| Formula | Space group | System | Theory | Remark | dNN(Ni), bulk, q = -1 [Å] | Löwdin partial charge of Ni in the bulk for the -1 charge state [e] | Hirshfeld moment on the Ni atom in the bulk crystal (q = -1) [μB] |
|---|---|---|---|---|---|---|---|
| CSi | F-43m | Si-site Ni at the Si core of the 90° Lomer dislocation, Burgers vector 1/2⟨110⟩, line along ⟨110⟩, glide plane (001), core structure: 5/7 ring, one defect per 12.3 Å of line | r2SCAN meta-GGA | the crystal between the cell's cores is strongly sheared | 1.98 | 1.12 | 1.56 |